We ran hybrid DFT (HSE06) on In2Ni4TiZr3Sb2 (C2) and found that its mean distance from Ti to its 4 nearest neighbours is 2.569 Å and its mean distance from Zr to its 4 nearest neighbours is 2.636 Å.

We ran DFT (r2SCAN) on Ti3Zr2O5 (C2/m) and found that its mean distance from Ti to its 4 nearest neighbours is 2.143 Å and its mean distance from Zr to its 4 nearest neighbours is 2.169 Å.

We ran DFT (r2SCAN) on TiZr4O5 (C2/m) and found that its mean distance from Ti to its 4 nearest neighbours is 2.203 Å and its mean distance from Zr to its 4 nearest neighbours is 2.219 Å.